Calculated properties

Calculations on AsH3-adsorbed hydroxylated wurtzite ZnO(0001) slab with 5.6 bridging OH/nm² (coverage 0.92 per nm², intact) with r2SCAN+rVV10 (remark: the slab has an unscreened polarization field) yield a surface preparation energy (distortion to the adsorption geometry) of 0.01 eV, an adsorbate deformation energy of 0.00 eV, an interaction energy of the deformed adsorbate and surface of -0.43 eV, a nonlocal dispersion contribution to the adsorption energy of -0.21 eV, a ΔZPE_ads of 0.03 eV and a highest harmonic wavenumber of the adsorbate of 2192 cm⁻¹.
Calculations on a ferroelectric Pca2_1 ZrO2(001) film sandwiched between W(110) electrodes under short-circuit conditions (8 cation planes thick, bcc W strained to fit the film, abrupt single-domain model, polarization counted from cubic fluorite, with 1 O added for each outermost cation at its top interface, polarized toward the top interface) with PBEsol on r2SCAN+rVV10 geometries (remark: not checked against measurements) yield an E_⊥ in the film (normal to the film plane, negative if opposing P) of -1.1 MV/cm.
With DD-r2SCAN, we obtain for the Mg–vacancy complex (MgGa–VGa) in wurtzite GaN (net spin 3 μB at charge -1 and 2 μB at charge -2) (remark: the spin is unsure; the pair isn't bound at some charges; the carrier moves to other atoms on the way, and a lower barrier may exist; such barriers missed their lab check, and real ones can be far lower) a hole capture barrier from Marcus theory (initial charge state -2) of 0.86 eV.
Calculations on the ligand transfer F* + SiCl(CH3)3 → Cl* + SiF(CH3)3, which hands Cl to a top Zr atom (originally bonded to 5 F and 3 O) on F-covered monoclinic ZrO2(-111), 18.0 F atoms/nm² (1.33 nm² cell) with r2SCAN+rVV10 (remark: not checked against measurements; the starting site has a lower form; the surface is metastable, as it has a lower form) yield an E_ads of the reactant prior to reaction (more negative = stronger binding) of -0.61 eV, a reaction energy with products still adsorbed, relative to the separated reactants of -0.58 eV and a reaction energy from the separated reactants to the separated products, in the surface's lowest form found of 0.01 eV.
With r2SCAN, we obtain for an ordered alloy formed by replacing 1 out of every 8 N atoms with Te in AlN (space group P63mc) (wurtzite structure, neutral Al8N7Te cell of symmetry P3m1, in tension along [0001], other stresses relaxed) (remark: the structure may change to another form before the highest stress) a length of the most stretched Al–N bond at 9.4% tensile strain of 2.489 Å, a length of the most stretched Al–N bond at 10% tensile strain of 3.799 Å, a length of the most stretched Al–N bond at 12.5% tensile strain of 3.934 Å, a length of the most stretched Al–N bond at 15% tensile strain of 4.066 Å, a length of the most stretched Al–N bond at 17.5% tensile strain of 4.196 Å and a length of the most stretched Al–N bond at 19% tensile strain of 4.274 Å.
Calculations on the product complex of the gas-phase protolysis Ir(Me-amd)(CO)2 + HCOOH → Ir(HCOO)(CO)2 + HMe-amd (singlet; HMe-amd: N,N'-dimethylacetamidine, Me-amd: N,N'-dimethylacetamidinate) with ωB97M-V//ωB97X-D3(BJ) (remark: not checked against measurements) yield an enthalpy minus the summed enthalpies of the isolated reactants, all at 298 K of -91.7 kJ mol⁻¹.
With DD-PBE0 on HSE06 geometries, we obtain for Rh incorporated on the Mg sublattice (RhMg) in cubic MgO (space group Fm-3m) (charge 0, spin 1/2, about D4h symmetry, nucleus: Mg with 6 O at 1.98 to 2.12 Å, 4.26 Å from the atom with the most spin, mean of 2 alike) (remark: the isotropic part lacks core polarization) an A_iso(²⁵Mg) of -4.38 MHz and an anisotropic ²⁵Mg hyperfine coupling constant b (A∥ = a + 2b) of -0.41 MHz.
Calculations on a Ga dangling bond (backed by three N) near the interface of SiO2 on the polar faces of Al0.25Ga0.75N (0.6 Å into the Al0.25Ga0.75N from interface 1, the metal face, (0001), of Al0.25Ga0.75N against SiO2, total charge 0, reaction: among the atoms of Ga-H + H′2, a step that breaks Ga-H and H-H and forms Ga-O and H-H) with r2SCAN (remark: one path at one site in one model; a more direct path may be much lower; the H2 is bound to the site; not checked against measurements) yield a forward reaction barrier of 0.60 eV.
With RPBE-D3(0) on r2SCAN+rVV10 geometries, we obtain for one Br atom on free-standing graphene with a divacancy whose 4 rim atoms each carry one H (remark: r2SCAN+rVV10 missed the one such barrier measured; partly strain, at r2SCAN+rVV10's lattice constant) an energy of the penetration transition state with respect to the isolated atom of 3.33 eV, a saddle-point energy for passage through the sheet, referenced to ½ Br2 of 4.45 eV and a penetration TS energy referenced to an adatom on the defect-free sheet of 4.13 eV.
Calculations on the etch step (*NH)2(*O)Si(OH) + HF(g) + NH3(g) → (*NH)(*O)SiF(OH) + *NH2 + NH3(g) (HF breaking the Si-N back bond, with NH3 as the proton's relay) on amorphous Si2N2O with 1.7 NH2, 3.4 OH and 3.4 NH per nm² (at the Si that starts bonded to O at 1.62, O at 1.66, N at 1.70 and N at 1.73 Å, whose 1.73 Å bond breaks, 1.18 nm² cell) with RPBE//r2SCAN+rVV10 (remark: not checked against measurements; a proton is already shared or passed in the adsorbed state; one patch of a glass that a learned potential made; one site of one small amorphous model; the surface is metastable, as it has a lower form) yield a total adsorption energy of the two co-adsorbed reactants (negative for exothermic adsorption) of -0.97 eV.
With r2SCAN, we obtain for Bi on Y's site in cubic Y2O3 (space group Ia-3) (charge +2, on the Y site with 6 O at 2.28 Å, atom: Y with 6 O at 2.21 to 2.42 Å, 3.6 Å from the defect) a ground-state q_Bader(Y) of 2.20 e and a Δq_Bader(Y) relative to the pristine bulk of 0.00 e.
Calculations on W (space group Pm-3n) (A15 structure, in shear on (001) along [010], other stresses relaxed) with r2SCAN (remark: this method missed its lab check) yield a τ_ideal (true shear stress, first peak) of 23.8 GPa and a theoretical shear strength normalised by the shear modulus of 0.220.
With r2SCAN ΔSCF on r2SCAN+rVV10 geometries, we obtain for a Ta atom (bonded to 5 Cl, and to F of the surface) of intact adsorbed TaCl5 on β-Si3N4 (0001) covered by 6.0 F and 6.0 NH per square nanometre (coverage 0.67 per nm²) (remark: its lab check passed, but had no case like this; its calibration, in a metal, may not carry over; less sure, as electrons probably drifted into a level that the hole pulls down; less sure for a transition metal in a compound) a Ta 4f7/2 BE (vs. E_vac of the adsorbate-free surface, one-point calibration to experiment) of 32.82 eV.
Calculations on the nearest metal to an H on metal at interstitial H (charge -1) in amorphous In-Ga-Zn oxide (In:Ga:Zn = 2:1:2) with HSE06 ΔSCF on r2SCAN geometries (remark: not checked against measurements; a learned potential made the glass; some sites aren't minima in HSE06; some sites include a lasting rearrangement of the glass; most sites probably have a lower form) yield a site-to-site variation (1σ) in the In 3d core-level shift across the 7 sites where the atom in question is In of 0.21 eV.
With PBEsol on HSE06 geometries, we obtain for an O vacancy with added H and OH (charge 0; 0.2 Å into the amorphous SiO2 from the Si0.75Ge0.25/SiO2 interface at the channel's upper face; nearest its centre are O at 1.0 Å, H at 1.2 Å and Si at 1.5 Å) in a stack of HfO2/SiO2 dielectric stack on the (001) surface of Si0.75Ge0.25 constrained in plane to the Si lattice constant (remark: atoms' shifts narrowly missed their lab check; one small model of the interface; the alloy is an ordered stand-in) an initial-state Si 2p binding energy shift due to the defect, for a single atom 4.4 Å from the defect centre of 0.10 eV, an initial-state O 1s binding energy shift due to the defect, for a single atom 4.7 Å from the defect centre of -0.14 eV, an initial-state Si 2p binding energy shift due to the defect, for a single atom 4.7 Å from the defect centre of -0.09 eV, an initial-state Si 2p binding energy shift due to the defect, for a single atom 4.8 Å from the defect centre of -0.10 eV, an initial-state Si 2p BE shift due to the defect for the atom with the lower of 2 distinct values 5.2 Å from its center of -0.05 eV and a defect-induced Si 2p core-level binding energy shift (initial-state approximation, single atom at 5.2 Å from the defect centre, higher-valued of 2 groups there) of 0.01 eV.
Calculations on the Au–Bi complex (AuSi–BiSi) in diamond cubic Si (space group Fd-3m) (net spin 3 μB at charge +1 and 2 μB at charge 0, in a metastable form at charge 0) with HISS (remark: the spin is unsure; such values missed their lab check) yield a luminescence band width at 0 K for capture of an electron by the defect with charge +1 of 0.11 eV and a photoluminescence linewidth at 0 K for recombination of a valence-band hole with the defect in charge state 0 of 0.11 eV.